Calculated properties

formula, symmetry, system, method, remark, result, observed
Ti2MoRu, P2/m, in the unit cell of Ti2MoFe, PBE, -, density of states within about 0.2 eV of the Fermi level 1.040 states/eV per atom; mean Fermi velocity 3.715 10⁵ m/s, -
NiAl2, Immm, -1.6% biaxial strain in the (001) plane, PBE, -, lattice constant a 3.108 Å; lattice constant b 3.159 Å; lattice constant c 8.164 Å; density 4.667 g/cm³; mean distance to the nearest neighbour 2.557 Å; shortest distance from Ni to its first shell of neighbours 2.558 Å, -
CdAs, Pbca, +0.8% biaxial strain in the (001) plane, PBEsol, -, "energy relative to the unstrained cell 0.758 meV/atom; mean in-plane stress, positive in tension 0.810 GPa", -
PbGe3, P-6m2, -, PBEsol, -, energy of formation 0.18 eV/atom, -
Zn4SnSiO8, I-4, -, SevenNet-l3i5+D3(BJ) (machine-learned potential), -, shear modulus (Hill average) 30.36 GPa; Young's modulus (Hill average) 83.33 GPa; elastic constant C11 127.2 GPa; elastic constant C12 98.89 GPa; elastic constant C13 96.29 GPa; elastic constant C33 143.6 GPa, -
karrooite (MgTi2O5), Cmcm, "(100) plane strained biaxially by +2%, remaining dimensions unchanged", r2SCAN, doubtful, mean electron mass 2.02 m_e, -
MnFeCo3Ni3, P-4m2, pressure: 6 GPa, PBEsol, -, density of states within about 0.2 eV of the Fermi level 1.168 states/eV per atom; spin polarisation near the Fermi level 6.56 %; largest spin moment on one atom 2.544 μB, -
Nb4MoCN4, R3m, -, PBEsol, doubtful: it includes the strain energy of another functional's geometry, energy of formation -0.92 eV/atom, -
CoB, Pnma, -3.6% [100] uniaxial strain, LDA, -, calculated band gap 0.00 eV, "unstrained CoB (Pnma): band gap = 0 eV (a metal, no gap)"
FeMo2, P-3m1, "P-3m1 ordered phase, 67% dissimilar pairs", LDA, doubtful: it includes the strain energy of another functional's geometry, energy relative to the P-3m1 order with 50% unlike pairs 3.224 meV/atom, -
ZrGeO4, P-4m2, pressure: 12 GPa, LDA, -, mean electron mass 0.27 m_e, -
TiS2, P-3m1, +2.4% [1-100] uniaxial strain, LDA, -, lowest optical phonon at the zone centre (negative if imaginary) 186.6 cm⁻¹, -
Ti3VWC5, R3m, -, PBE, -, lattice constant a 3.043 Å; lattice constant c 37.34 Å; density 7.292 g/cm³; mean distance to the nearest neighbour 2.142 Å; shortest distance from C to its first shell of neighbours 2.106 Å; longest distance from C to its first shell of neighbours 2.176 Å, -
YFe2Si2, I4/mmm, -1% biaxial strain in the (001) plane, PBEsol, -, "density of states within about 0.2 eV of the Fermi level 0.986 states/eV per atom; energy relative to the unstrained cell 2.395 meV/atom; mean in-plane stress, positive in tension -2.388 GPa", -
Ti2CoSi, F-43m, +1% biaxial strain in the (001) plane, MACE-MPA-0 (machine-learned potential), -, volume 13.6 Å³/atom, -
CaMg2Sb2, P-3m1, "(0001) plane strained biaxially by +1.5%, remaining dimensions unchanged", PET-OMAD-S+D3(BJ) (machine-learned potential), -, "energy relative to the unstrained cell 4.266 meV/atom; mean in-plane stress, positive in tension 1.654 GPa", -
Ga4Te2SeS, P3m1, -, MACE-MPA-0+D3(BJ) (machine-learned potential), -, energy of formation -0.46 eV/atom, -
AuAgGa2, Fm-3m, -, r2SCAN, doubtful: it includes the strain energy of another functional's geometry, energy of formation 0.04 eV/atom, -
Al2AsSb, R3m, "(10-10) biaxial strain, ε = +1.6%", MACE-MPA-0+D3(BJ) (machine-learned potential), -, volume 25.9 Å³/atom, -
IrHf2NbO8, Cmm2, -1.2% [100] uniaxial strain, LDA, -, longest distance from Hf to its first shell of neighbours 2.116 Å; mean transverse strain 0.199 %, -
PtSSe, -, "two-dimensional crystal, ε_biax = +4.8% in plane", PBEsol, doubtful, electron affinity 4.77 eV, -
ZrWMo4N6, P3m1, -1.2% uniaxial strain along [1-100], PET-MAD-S 1.6 (machine-learned potential), -, volume 10.3 Å³/atom, -
Sr3CdF8, Pm-3m, -, WC, -, calculated band gap 4.68 eV, -
C14 Laves phase NbFe2, P63/mmc, -1.5% biaxial strain in the (0001) plane, SevenNet-0 (machine-learned potential), -, volume 12.8 Å³/atom, -
BiSbTe3, -, two-dimensional crystal, AM05, -, ionization energy 5.00 eV, -
MgZnSn2O6, R3, -, MACE-MPA-0+D3(BJ) (machine-learned potential), -, bulk modulus 159 GPa, -
HgMgSeTe, R3m, -, AM05, -, energy of formation -0.59 eV/atom, -
3C-SiC, F-43m, +3% biaxial strain in the (110) plane, PBEsol+D3(BJ), -, "energy relative to the unstrained cell 30.91 meV/atom; mean in-plane stress, positive in tension 15.75 GPa", -
Sn3GeO8, Cmmm, -2% [001] uniaxial strain, rigid-ion Morse (force field), -, "energy relative to the unstrained cell 5.453 meV/atom; uniaxial stress, positive in tension -7.903 GPa", -
W3MoO12, Pmmm, +0.5% [100] uniaxial strain, PBE, -, lattice constant a 3.843 Å; lattice constant b 5.406 Å; lattice constant c 10.81 Å; density 6.206 g/cm³; mean distance to the nearest neighbour 1.913 Å; shortest distance from O to its first shell of neighbours 1.906 Å, -
GaAl3O6, R32, R32 order with 38% unlike pairs, PBE, -, energy of formation -2.67 eV/atom, -
HfZrI4Cl4, P2, -, PBE+D3(BJ), -, bulk modulus 10 GPa, -